DFT (r2SCAN) run on SnCd2Tl3F9 (P-3m1) finished: average Bader charge of Tl = 0.87 e, average Bader charge of Cd = 1.48 e, average Bader charge of Sn = 1.70 e, average Bader charge of F = -0.81 e
DFT (r2SCAN) run on Ta2Sr3O8 (R-3m) finished: average Bader charge of Sr = 1.66 e, average Bader charge of Ta = 2.76 e, average Bader charge of O = -1.32 e
hybrid DFT (HSE06) run on TiMn2S6 (C2/m) finished: computed bandgap energy = 0.8 eV
DFT (r2SCAN) run on Ti5NbRu4 (P4/mmm) finished: main component V_zz of the EFG tensor at Nb = 0.75 ×10²¹ V/m², electric field gradient asymmetry η at the niobium nucleus = 0.00, absolute value of the nuclear quadrupole coupling constant of niobium = 5.79 MHz, highest nuclear quadrupole resonance frequency of niobium = 0.965 MHz
DFT (r2SCAN) run on Sr3Ba2Ge3Si4 (P-62m) finished: E_f = -0.6 eV per atom
DFT (r2SCAN) run on Rh2Mg5 (Ibam) finished: width of the hyperbolic region = 0.00 eV, average interband dielectric loss factor ε″ over the 800–2500 nm band = 35
r²SCAN+rVV10 run on RbPTeSe3 (C2/m) finished: lightness in the CIE L*a*b* color space = 58, color coordinate a* = -3, colour coordinate b* = -5, CIELAB chroma C* = 6
DFT (r2SCAN) run on RhLa4Ge (C2/c) finished: E_f = -0.6 eV per atom
DFT (r2SCAN) run on V4Rh5 (I4/mmm) finished: volume = 14 Å³ per atom
DFT (r2SCAN) run on Sc2Co5InB2 (P4/mbm) finished: elastic constant C11 = 297 GPa, elastic constant C12 = 108 GPa, elastic constant C13 = 103 GPa, elastic constant C33 = 305 GPa, elastic constant C44 = 114 GPa, elastic constant C66 = 101 GPa
DFT (r2SCAN) run on WPaCsO6 (Imma) finished: main component V_zz of the EFG tensor at W = 10.8 ×10²¹ V/m², electric field gradient asymmetry η at the tungsten nucleus = 0.08
DFT (r2SCAN) run on MgCu4Sn-type Ni4MgNd finished: lightness in the CIE L*a*b* color space = 80, color coordinate a* = 3, colour coordinate b* = 9, CIELAB chroma C* = 9
DFT (r2SCAN) run on GaCu2YGe (P4/nmm) finished: plasma frequency ω_p = 5.44 eV, rms Fermi velocity ⟨v_F²⟩^(1/2) = 7.87 ×10⁵ m/s, product of electrical resistivity ρ and carrier mean free path λ = 13.8 ×10⁻¹⁶ Ω m², ω_p,min = 5.09 eV, maximum plasma frequency = 5.60 eV, resistivity scaling figure of merit ρλ for the best axis = 12.7 ×10⁻¹⁶ Ω m²
r²SCAN+rVV10 run on C28H16N10NiS4 (I-4) finished: net magnetization = 0.0 Bohr magnetons per atom
r²SCAN+U run on TiK3F6 (P-1) finished: E_f = -3.3 eV per atom
r²SCAN+rVV10 run on In2Mg2TlCl7 (C2/m) finished: energy above the convex hull = 29 meV atom⁻¹, cohesive energy = 3.34 eV per atom, mass density = 3.90 g/cm^3, E_form (SOC) = -1.618 eV per atom